Calculated properties

DFT-PBEsol predicts that WTiCP (R3m, No. 160) (+3.6% (10-10) biaxial strain, out-of-plane dimension fixed) has a DOS within ~0.2 eV of EF of 0.599 states/eV per atom, a mean Fermi velocity ⟨vF⟩ of 3.498 10⁵ m/s, an E_strained − E_unstrained of 47.70 meV atom⁻¹ and an average of the two in-plane principal stresses (tension taken as positive) of 15.27 GPa.

DFT-PBE gives gray tin (Sn) (+3% strain along the [111] axis, no transverse cell relaxation) a DOS within ~0.2 eV of EF of 0.078 states/eV per atom.

PW91 predicts that ZrVN2 (P-6m2) has a DOS within ~0.2 eV of EF of 0.657 states/eV per atom and a mean Fermi velocity ⟨vF⟩ of 3.494 10⁵ m/s.

rVV10 gives HfPdTe4 (P2/m) a DOS within ~0.2 eV of EF of 0.473 states/eV per atom, a modulus of rigidity (Hill average) of 13.28 GPa, a polycrystalline Young's modulus (Hill) of 35.62 GPa, an isotropic Poisson ratio (VRH) of 0.341, a longitudinal wave speed cL in a polycrystal of 2.705 km s⁻¹ and a polycrystalline transverse sound velocity of 1.329 km s⁻¹.

DFT-PBEsol predicts that SnAuAg2 (Pm, No. 6) has a DOS within ~0.2 eV of EF of 0.298 states/eV per atom.

DFT-PBE predicts that NiPdPtFe (Pmmm, No. 47) (+2% strain along the [010] axis, no transverse cell relaxation) has a DOS within ~0.2 eV of EF of 0.805 states/eV per atom, a mean Fermi velocity ⟨vF⟩ of 3.150 10⁵ m/s, a spin polarization P close to the Fermi level of -57.61 %, a highest spin magnetic moment among all atomic sites of 3.310 μ_B, an E_strained − E_unstrained of 4.980 meV atom⁻¹ and a uniaxial stress (+ tensile, − compressive) of 5.595 GPa.

MS2 predicts that MoW2TaP4 (Amm2, No. 38) has a DOS within ~0.2 eV of EF of 0.371 states/eV per atom.

DFT-PBEsol predicts that HfRuMoN3 (I4mm) has a DOS within ~0.2 eV of EF of 0.750 states/eV per atom.

DFT-PBE gives B2 ZnAu (Pm-3m, No. 221) (pressure: 15 GPa) a DOS within ~0.2 eV of EF of 0.220 states/eV per atom and a mean Fermi velocity ⟨vF⟩ of 15.46 10⁵ m/s.

LAK gives Fe2BaPAs (I4mm, No. 107) ([110] axis strained uniaxially by +3.6%) a DOS within ~0.2 eV of EF of 0.555 states/eV per atom.

DFT-PBEsol predicts that PbCdSc4 (P-6m2, No. 187) has a DOS within ~0.2 eV of EF of 1.396 states/eV per atom.

PBE+D3(BJ) predicts that BaZrTe6 (Amm2) (-1.5% biaxial strain in the (001) plane) has a DOS within ~0.2 eV of EF of 0.350 states/eV per atom, an E_strained − E_unstrained of 6.358 meV atom⁻¹ and an average of the two in-plane principal stresses (tension taken as positive) of -2.360 GPa.

DFT-PBEsol gives Sn2InPd (P-3m1, No. 164) (-2.4% equibiaxial strain in (10-10)) a DOS within ~0.2 eV of EF of 0.367 states/eV per atom, a mean Fermi velocity ⟨vF⟩ of 7.819 10⁵ m/s, an E_strained − E_unstrained of 7.245 meV atom⁻¹ and an average of the two in-plane principal stresses (tension taken as positive) of -2.261 GPa.

DFT-PBEsol gives La2IrAuSi2 (Imm2) (-3% uniaxial strain along [100]) a DOS within ~0.2 eV of EF of 0.703 states/eV per atom, an E_strained − E_unstrained of 5.984 meV atom⁻¹ and a uniaxial stress (+ tensile, − compressive) of -2.978 GPa.

PW91 gives CoSi (P63/mmc, No. 194) (initial structure: wurtzite) a DOS within ~0.2 eV of EF of 0.819 states/eV per atom.

vdW-DF-cx predicts that Co2PdNiGe4 (Pm) (on the lattice of Pt2PdNiGe4) has a DOS within ~0.2 eV of EF of 0.532 states/eV per atom.